Calculated properties

r²SCAN+SOC gives Ba2LaAu [P4/mmm] a mean density of states in a window of roughly ±0.2 eV centred on EF of 1.375 states/eV per atom and an average Fermi velocity of 2.929 10⁵ m/s. r²SCAN+rVV10 gives TiMnTe4 [P-3m1] (+2.25% shear strain between [11-20] and [0001]) an average nearest-neighbor distance ⟨dNN⟩ of 2.729 Å, a minimum first-shell coordination distance d_min of Ti of 2.771 Å and a d_max from Ti to its first coordination shell of 2.776 Å. r²SCAN gives Nb5Cu [Cmmm, #65] a bulk modulus of 174 GPa. PBEsol+DMFT predicts that V2ZrO [Cmmm, #65] has a calculated Eg of 0.00 eV. LDA gives ordered W0.25Mo0.75 [Immm, #71] (on the lattice of TiMo3) a mean density of states in a window of roughly ±0.2 eV centred on EF of 0.571 states/eV per atom and an average Fermi velocity of 7.246 10⁵ m/s. SevenNet-0 (machine-learned potential) predicts that ZnSiF6 (zinc fluosilicate) [R-3, #148] has a cell volume per atom of 12.0 Å³/atom. r²SCAN predicts that Cu2CdGeSSe3 [Cm] has a cell volume per atom of 22.2 Å³/atom. r²SCAN predicts that Zn2MgS2Te [Imm2, #44] has an a of 4.032 Å, a unit cell dimension b of 4.083 Å, a cell parameter along the c axis of 17.14 Å, a mass density of 4.082 g/cm^3, an average nearest-neighbor distance ⟨dNN⟩ of 2.429 Å and a minimum first-shell coordination distance d_min of S of 2.378 Å.